* oxygen-vacancy–chlorine complex near the interface of amorphous-HfO2-capped monolayer WSe2, z = 2.0 Å into amorphous HfO2, with z = 0 at interface 1: HISS (remark: one site in one model; the defect moves or rebonds away from this site; includes a wider rearrangement of the stack; a lower structure may be missing; not checked against measurements) reaction energy for passivation exchanging atoms with gas-phase Cl2, Fermi level at mid-gap of monolayer WSe2, exothermic negative -2.89 eV, passivation reaction energy (negative if exothermic) from HCl, releasing 1/2 H2 (Fermi level at mid-gap of monolayer WSe2) -1.87 eV
* amorphous In-Ga-Zn oxide (In:Ga:Zn = 5:1:3), O atom (bonded to 3 In; 3.57 Å from the defect) at an O vacancy holding one H (charge -1; as H on metal; the missing O was bonded to 3 In and 1 Zn; nearest metals In at 1.6 Å, In at 2.0 Å, Zn at 2.1 Å, In at 2.7 Å and In at 3.4 Å): r2SCAN meta-GGA (remark: not checked against measurements; a learned potential made the glass; it may ionize in a larger cell; metals trap two of the electrons, and in HSE06 such forms are almost never as stable as charge +1; without the cell's charged background, about 0.2 eV higher per unit of positive charge; with the core hole its sign may differ) initial-state O 1s core-level binding energy shift relative to the O average in the defect-free film -0.11 eV, change in the atom's initial-state O 1s binding energy on introducing the defect -0.07 eV
* AlH3I* → AlH3* + I* on the Al-terminated D0₂₃ ZrAl3(110) surface: r²SCAN+rVV10//rev-vdW-DF2 (remark: the same calculation in rev-vdW-DF2 missed its lab check) energy barrier for the surface reaction from the adsorbed initial state 0.08 eV
* restructured model of amorphous Si3N4 containing NH2 and NH, one impact of a neutral 25 eV He atom, normal incidence, aimed 0.1 Å from the highest Si atom, on a line passing 0.60 Å from H 0.7 Å above the top and 0.66 Å from N at the top, slab at 0 K, depth measured below the host's highest atom, negative above it: r²SCAN molecular dynamics (remark: one trajectory, not a mean; a learned potential made the glass) potential energy change at 0.4 fs 0.00 eV, potential energy change at 2.2 fs 0.03 eV, potential energy change at 4.1 fs 0.32 eV, potential energy change at 6 fs 2.79 eV, potential energy change at 8.2 fs 10.45 eV, potential energy change at 8.8 fs 10.70 eV